Simulation summary

* (0001)-oriented α-Al2O3 with its surface hydroxylated to 15.3 bridging OH per nm², Br atom (in Br5Ta; bonded to Ta; accepting 2 H bonds from O; one of 5 alike) of reacted TaBr5 (turned into Br5HOTa (with OH from the slab, with no bond to the surface)), at a coverage of 0.73/nm²: r²SCAN+rVV10 (remark: other products may be lower) bond length d(Br-Ta) 2.55 Å, min. accepted H-bond length (H···A, donor O) 2.42 Å, vertical distance above the highest heavy atom of the adsorbate-free surface 3.0 Å